DFT results

- a-SiO2 (4.1 F/nm²), etch step (*O)SiF3 + ClF3(g) → *OClF2 + SiF4(g) (ClF3 breaking the last Si-O back bond; once the site has reacted with 1 HF), at the Si that starts bonded to F at 1.56, F at 1.57, F at 1.57 and O at 1.61 Å, whose 1.61 Å bond breaks, 1.45 nm² cell: RPBE//r²SCAN+rVV10 (remark: r2SCAN+rVV10 missed its lab check on barriers; a lower path may exist; one patch of a glass that a learned potential made; one site of one small amorphous model; the surface is metastable, as it has a lower form) activation energy Ea with respect to the adsorbed reactant state 0.73 eV, transition-state energy relative to the separated reactants 0.99 eV, max(E_later − E_earlier) over all pairs of states on the reaction pathway, desorption included 0.99 eV
- F-covered Si(111), reaction H2(g) + F* → H* + HF(g) (exchange with a surface group; the two bonds swap partners) at a surface Si atom, 1.15 nm² cell: RPBE//r²SCAN+rVV10 (remark: not checked against measurements) energy barrier measured from the adsorbed state 2.27 eV, transition-state energy relative to the separated reactants 2.28 eV, reverse barrier height with respect to the products in their adsorbed state 1.49 eV